We ran DD-PBE0 on C<sub>2</sub>HgN<sub>2</sub>Se<sub>2</sub> in C2/m (using the C<sub>2</sub>HgN<sub>2</sub>S<sub>2</sub> cell parameters) and found that its calculated band gap E<sub>g</sub> is 3.41 eV. We ran HSE06+D3(BJ) on Zn<sub>2</sub>Al<sub>2</sub>S<sub>2</sub>Se<sub>3</sub> in P-3m1 and found that its calculated band gap E<sub>g</sub> is 1.29 eV. We ran HSE06 on PrCoC<sub>2</sub> in Cc (remark: doubtful) and found that its calculated band gap E<sub>g</sub> is 0.27 eV. We ran r2SCAN on Co<sub>3</sub>Cu<sub>3</sub>Al<sub>2</sub> in Amm2 (+1.5% (001) biaxial strain) and found that its calculated band gap E<sub>g</sub> is 0.00 eV. When MgAu8 in I4/mmm is calculated with LDA, the calculated band gap E<sub>g</sub> is 0.00 eV. When RbNa<sub>2</sub>P in Pmmn (using the CsNa<sub>2</sub>P cell parameters) is calculated with SOGGA11-X, the calculated band gap E<sub>g</sub> is 1.92 eV. When KPH in P1 is calculated with vdW-DF2, the calculated band gap E<sub>g</sub> is 1.81 eV. We ran PBEsol on VRu<sub>2</sub>Ga in P4<sub>2</sub>/mmc and found that its calculated band gap E<sub>g</sub> is 0.00 eV. We ran rev-vdW-DF2+U on CuInSnTeSe<sub>3</sub> in P1 (under uniaxial strain of +2.4% in the [010] direction) and found that its calculated band gap E<sub>g</sub> is 0.50 eV. When ordered Mo₀.₅W₀.₅IrCo₂ in Amm2, no. 38 is calculated with PBEsol, the calculated band gap E<sub>g</sub> is 0.00 eV. When Rh3Ni3Ag2Al8 in P4/mmm is calculated with HSE06, the calculated band gap E<sub>g</sub> is 0.00 eV. We ran r2SCAN on MgTiN<sub>2</sub> in R-3m and found that its calculated band gap E<sub>g</sub> is 0.64 eV. When HfTi<sub>5</sub>C<sub>4</sub> in P3m1 (pressure: 4 GPa) is calculated with r²SCAN+SOC, the calculated band gap E<sub>g</sub> is 0.00 eV. When ZrPt<sub>6</sub>Al in P4/mmm is calculated with LDA, the calculated band gap E<sub>g</sub> is 0.00 eV. When CdSc2O4 in Fd-3m (at 4 GPa) is calculated with B1WC, the calculated band gap E<sub>g</sub> is 4.32 eV. We ran N12 on HfCu<sub>6</sub>Sb in P4/mmm and found that its calculated band gap E<sub>g</sub> is 0.00 eV. We ran WC on ScTaMoIr in F-43m and found that its calculated band gap E<sub>g</sub> is 0.00 eV. When NO<sub>2</sub> in P2<sub>1</sub>/c is calculated with DD-r²SCANH, the calculated band gap E<sub>g</sub> is 6.36 eV. When C<sub>2</sub>H<sub>4</sub>N<sub>2</sub>Se<sub>2</sub> in P2<sub>1</sub>/c is calculated with r2SCAN, the calculated band gap E<sub>g</sub> is 1.98 eV. We ran vdW-DF3-opt1 on Rh<sub>8</sub>Al<sub>5</sub>Ga<sub>3</sub> in R3 and found that its calculated band gap E<sub>g</sub> is 0.00 eV. When Rb<sub>2</sub>TeO<sub>2</sub>F<sub>4</sub> in I4/m is calculated with HLE16, the calculated band gap E<sub>g</sub> is 3.52 eV. When Sr<sub>5</sub>PbSe<sub>6</sub> in P-31m is calculated with HSE06, the calculated band gap E<sub>g</sub> is 3.08 eV. When Ta<sub>2</sub>Co<sub>2</sub>SiGe in Pm (using the Ta<sub>2</sub>Pt<sub>2</sub>SiGe cell parameters) is calculated with HISS, the calculated band gap E<sub>g</sub> is 0.00 eV. We ran HSE06 on LuAgS<sub>2</sub> in I4<sub>1</sub>md and found that its calculated band gap E<sub>g</sub> is 1.99 eV.